interstitial B at the (114)[1-10] symmetric tilt grain boundary in C11b WSi2, one solute atom per 0.82 nm² | r²SCAN (remark: not checked against measurements) | surface binding energy of the solute with respect to an interstitial site in bulk WSi2, most stable site on either fracture surface, negative for binding -2.90 eV